First-principles data

Y2Pt3PdGa2 (P3m1) was studied in PET-OMAD-S (machine-learned potential), where its VRH shear modulus G equals 44.07 GPa, its E_VRH equals 118.5 GPa, its single-crystal elastic constant C11 equals 195.5 GPa, its single-crystal elastic constant C12 equals 118.0 GPa, its single-crystal elastic constant C13 equals 83.30 GPa and its single-crystal elastic constant C33 equals 189.9 GPa.

Within r²SCAN, Li3Sr3P2Sb (P-62m) is found to have a theoretical bandgap of 1.46 eV.

LuNbSi (P4/nmm) was studied in HISS (remark: without LO-TO splitting), where its top zone-centre optical mode equals 334 cm^-1.

Within HSE, NiCu4 (I4/m) (remark: without LO-TO splitting) is found to have a top zone-centre optical mode of 230 cm^-1.

Within r2SCAN+SOC, VTiGe4 (C2/m) is found to have an electronic DOS in a window of about ±0.2 eV centered on the Fermi energy of 0.524 states/eV per atom.

Within r2SCAN+SOC, SnTiSe2Te2 (P3m1) (remark: doubtful: it includes the strain energy of another functional's geometry) is found to have a ΔH_f of -0.63 eV atom⁻¹.

Fe7Ga (I4/mmm) was studied in GGA-PBEsol, where its Debye temperature from elastic constants equals 463.5 K.

Li2GeSSe2 (Cmc21) was studied in PET-OMAD-S (machine-learned potential) (remark: without LO-TO splitting), where its top zone-centre optical mode equals 351 cm^-1.

Within r²SCAN, YTiRuAg (P4mm) is found to have a basal-plane resistivity due to electron-phonon scattering at 300 K of 41.70 μΩ cm, a phonon-limited resistivity along the c axis at 300 K of 45.38 μΩ cm, a dimensionless electron–phonon coupling λ_el-ph of 0.543 and an electron mean free path at 300 K of 3.241 nm.

plutonium trichloride (P63/m) (+4.5% (0001) biaxial strain, out-of-plane dimension fixed) was studied in r²SCAN (remark: doubtful), where its electronic DOS in a window of about ±0.2 eV centered on the Fermi energy equals 1.263 states/eV per atom and its spin polarisation near the Fermi level equals 100 %.

Ba3As2Sb (P-62m) was studied in PET-OMAD-S+D3(BJ) (machine-learned potential), where its ΔH_f equals -1.01 eV atom⁻¹.

RbMgInF4 (I4mm) was studied in r²SCAN, where its lowest optical phonon frequency at Γ (imaginary shown as negative) equals -64.91 cm^-1, its average high-frequency dielectric constant equals 2.842, its directionally averaged long-wavelength refractive index equals 1.686 and its n_e − n_o equals -0.114.

Within GGA-PBEsol, NiAl4Ge (P4/mmm) is found to have a K_0 of 95 GPa.

Within r2SCANh, GdGa3O6 (R3) is found to have a mean atomic volume of 10.6 Å³/atom.

PbPtO4 (I41md) was studied in r2SCAN+rVV10, where its mean atomic volume equals 12.3 Å³/atom.

ordered ZnS0.2Se0.8 (R3m) (-1.2% equibiaxial strain in (11-20)) was studied in GGA-PBEsol (remark: without LO-TO splitting), where its top zone-centre optical mode equals 322 cm^-1.

Within LDA, Mg2Zn3O5 (I-4m2) (at 3 GPa) is found to have a theoretical bandgap of 1.69 eV. Experiment gives Zn0.6Mg0.4O (alloy, wurtzite, P63mc) an optical gap of 4.35 eV (film, 298 K, direct-gap plot, excitonic edge, barrier layer, optical transmittance).

Within r²SCAN, ordered Mg0.25Cd0.75Se0.25Te0.75 (Pmm2) (-1% [010] uniaxial strain) is found to have a distance from Cd to its farthest first-shell neighbor of 2.830 Å and an average transverse strain of 0.351 %.

ordered Cd0.5Hg0.5Se0.25S0.5Te0.25 (Pm) was studied in SG4, where its mean atomic volume equals 28.1 Å³/atom.

Within PBEsol+D3(BJ)-ATM+SOC, rutile tin dioxide (+1.5% equibiaxial strain in (100)) is found to have a lowest optical phonon frequency at Γ (imaginary shown as negative) of 106.4 cm^-1.

Within PET-OMAD-S (machine-learned potential), Ca2Zn3S4Te (R3m) is found to have a mean atomic volume of 24.6 Å³/atom.

CaAuZn3 (I4mm) was studied in PET-OMat-S (machine-learned potential), where its VRH shear modulus G equals 12.53 GPa, its E_VRH equals 35.10 GPa, its single-crystal elastic constant C11 equals 62.86 GPa, its single-crystal elastic constant C12 equals 51.18 GPa, its single-crystal elastic constant C13 equals 58.32 GPa and its single-crystal elastic constant C33 equals 85.79 GPa.

Within HLE17, indium bismuthide (P4/nmm) (+0.75% shear deformation between [100] and [001]) is found to have an electronic DOS in a window of about ±0.2 eV centered on the Fermi energy of 0.262 states/eV per atom and a ⟨v_F⟩ of 6.621 10⁵ m/s.

Within HSE, MgTiCu4 (F-43m) (keeping the MgHfCu4 lattice) is found to have a theoretical bandgap of 0.00 eV.